First-principles data

Q: What does PET-OMAD-S (machine-learned potential) give for CdPbSe2 in R-3m?
A: The mean atomic volume is 25.2 A^3/atom.